First-principles data

According to r²SCAN, CuNiTe3 in Cmc21 has a density of states at the Fermi level of 0.48 per eV per atom.